First-principles data

orthorhombic Ni2GaSb(100) surface in #31, 3.7 Å thin film | PBE | density of states N(E) averaged over approximately E_F ± 0.2 eV: 0.691 states/eV per atom
trigonal Cd3SSeTe in #156, point defect Te(S) (q = 0) (site 2 of 2), calculated in a cell of 36 atoms | PBE | mean outward relaxation of the nearest neighbours around the defect: 0.220 Å | maximum host-atom displacement: 0.293 Å
monoclinic HfSnSe4 in #12 | r2SCAN | theoretical smallest direct gap: 1.034 eV
CdZnTe2 in P3m1, (11-20) surface, 8.8 Å film | LDA | EA: 3.77 eV
monoclinic YNbO4 in #13, point defect Y(Nb) (q = 0), calculated in a cell of 24 atoms | PBEsol (remark: doubtful: the result may have an error that comes from the set-up or the analysis) | mean outward relaxation of the nearest neighbours around the defect: 0.247 Å
MoSTe, atomically thin sheet | r2SCAN (remark: doubtful) | ionisation energy: 6.02 eV
monoclinic NaCuO2(100) surface in #12, 11.5 Å thin film | PBE | mean nearest-neighbour distance: 1.984 Å | film thickness measured between the outermost atomic centers: 9.226 Å | shortest interatomic distance: 1.851 Å
hexagonal Ru3Cu in #187 | PBE | unit-cell parameter a: 2.702 Å | lattice constant c: 8.569 Å
orthorhombic CsKAgBiI5Br in #44 | PET-OMAD-S (machine-learned potential) (remark: doubtful: the cell and its end members may not have kept one structure) | ΔH_mix relative to CsKAgBiBr6 (F-43m) and CsKAgBiI6 (F-43m): -0.076 meV per atom
trigonal SnSTe in #156, atomically thin sheet, 3 layers thick | rev-vdW-DF2 | density of states N(E) averaged over approximately E_F ± 0.2 eV: 0.396 states/eV per atom
trigonal MgHgZnTe3(11-20) surface in #156, 11.2 Å thin film | HSE06 | ionisation energy: 5.68 eV
C49 TiSi2, point defect Ga(Si) (12-fold site), 25% Ga doping | r2SCAN | density of states N(E) averaged over approximately E_F ± 0.4 eV: 0.311 states/eV per atom